Calculated properties

Compound & Symmetry & System & Theory & Result & expt. \\
\hline
gallium(II) sulfide & - & 2D sheet, in-plane uniaxial ε = +0.8%, ⊥ shortest lattice translation & DFT-PBE & mean distance to the closest neighbouring atom 2.359 angstrom; thickness excluding van der Waals radii 4.635 angstrom; distance from sulfur to the closest atom in its first coordination shell 2.359 angstrom; longest S bond length in the first coordination shell 2.366 angstrom; in-plane lateral strain -0.176 % & - \\
Mo & Im-3m & - & r2SCAN+rVV10 & bulk modulus B0 279 GPa & bulk modulus 272.5 GPa (bcc) \\
TaNbS4 & No. 164 & +1.2% uniaxial strain parallel to [1-100] & PBE+D3(BJ) & computed E_gap 0.00 eV & - \\
zincblende cadmium telluride & - & -0.5% uniaxial strain parallel to [111] & r2SCAN+SOC & E_strain 0.137 meV/atom; σ (uniaxial, tension positive) -0.249 GPa & - \\